First-principles data

Y2Rh3Al in R-3m, (01-15) surface by r2SCAN+rVV10 → γ_surf 2.02 J/m2
(221) cubic In₃Mg surface in Pm3̄m, cubic by r2SCAN+rVV10 → γ_surf 0.61 J/m2